Calculated properties

GGA-PBEsol gives Fe substituting for Cr in Zr3CrAl2C2 [P3m1] (1 in 4) a ΔE_sub of 0.08 eV.
GGA-PBEsol predicts that the (001) surface of La₂Rh₂Zn [C2/c, #15] (film thickness 7.7 Å) has a near-Fermi-level density of states (DOS, window half-width ≈ 0.2 eV) of 0.576 states/eV per atom.
HSE06 hybrid DFT predicts that the (101) surface of V₅RhPt₄ [P4/mmm, #123] (film thickness 10.6 Å) has a near-Fermi-level density of states (DOS, window half-width ≈ 0.2 eV) of 0.587 states/eV per atom.
optB88-vdW predicts that the (001) surface of LaPdSn₂ [Cmcm, #63] (film thickness 4.6 Å) has a near-Fermi-level density of states (DOS, window half-width ≈ 0.2 eV) of 0.932 states/eV per atom.
GGA-PBEsol gives Cu₃VSe₂S₂ [Cmm2, #35] a formation energy from the elements of -0.55 eV per atom.
r2SCAN meta-GGA predicts that CsHS [I4/m] has a calculated minimum direct energy gap of 3.892 eV.
GGA-PBEsol predicts that a (10-11) film of MgB₂ (thickness ≈ 11 Å, Au substituted for the outermost Mg) has an average nearest-neighbor distance of 1.923 Å, a geometric thickness (center to center of the outermost atoms) of 9.071 Å and a nearest-neighbor distance between a substituted site and the rest of the film of 2.337 Å.
vdW-DF2 predicts that Ag₈In [I4/mmm, #139] (remark: doubtful: it includes the strain energy of another functional's geometry) has a formation energy from the elements of 0.13 eV per atom.
r2SCAN meta-GGA gives Hf substituting for Yb in YbPdTl [P31m] (1 in 9) a unit-cell edge length c of 3.787 Å, a mean distance between the dopant and its 11 nearest neighbours of 3.080 Å and a volume change per atom of -1.512 %.
GFN1-xTB (tight binding) predicts that TiPt₄S₃Se₇ [P3m1, #156] (remark: doubtful: the average over energy may be far from the value at the Fermi level itself, and can even change the other way) has a near-Fermi-level density of states (DOS, window half-width ≈ 0.4 eV) of 0.532 states/eV per atom.
HSE06 hybrid DFT predicts that a neutral O vacancy (site 3 of 3) in Ba2Cu3O5 [Cmmm] (50-atom cell, from the pure elements) (remark: doubtful: it includes the strain energy of another functional's geometry) has an E_form of 1.53 eV.
r2SCAN meta-GGA predicts that the (0001) surface of La₃Co₃Sb [P6₃/m, #176] (film thickness 10.6 Å) has a net magnetization of 0.46 μB/atom.
MS1 gives substitutional rhodium on the aluminum site (site 2 of 2) in D022 VAl₃ [I4/mmm, #139] (1/27 substitution) (remark: doubtful: it includes the strain energy of another functional's geometry) a ΔE_sub of -0.47 eV.
PET-MAD-S 1.6 (machine-learned potential) gives Sn₂Ge₅Se₅Te₂ [Imm2, #44] a volume of 26.1 Å^3/atom.
rVV10 predicts that substitutional chlorine on the tellurium site (next to 6 Bi) in SnGeBi₂Te₅ [R3m, #160] (1/20 substitution) has a ΔE_sub of -0.74 eV.
SOGGA gives neutral interstitial hydrogen in Nb₁₄RuPt [Cmmm, #65] (calculated in a cell of 32 atoms) a near-Fermi-level density of states (DOS, window half-width ≈ 0.4 eV) of 0.900 states/eV per atom.